First-principles data

r2SCAN-L run on InGa3AsSb3 (P3m1), on the lattice of InGa3PSb3 finished: reflectance at 589 nm = 41.08 %, refractive index at 589 nm = 4.424, extinction coefficient at 589 nm = 0.782, refractive index at 193 nm = 0.828, extinction coefficient at 193 nm = 2.324
optPBE-vdW run on Mg2Y3 (P4/mmm, tetragonal), pressure: 6 GPa finished: reflectance at 589 nm = 56.52 %, extinction coefficient at 589 nm = 3.386, extinction coefficient at 193 nm = 1.740
rev-vdW-DF2 run on B4InP3Sb2 (R3m, rhombohedral) finished: reflectance at 589 nm = 36.19 %, refractive index at 589 nm = 3.990, extinction coefficient at 589 nm = 0.335, refractive index at 193 nm = 1.580, extinction coefficient at 193 nm = 2.949
DFT-PBEsol run on CuNi2AuIn2 (Cmmm) finished: reflectance at 589 nm = 58.84 %, refractive index at 589 nm = 2.179, extinction coefficient at 589 nm = 3.327, refractive index at 193 nm = 1.038, extinction coefficient at 193 nm = 1.825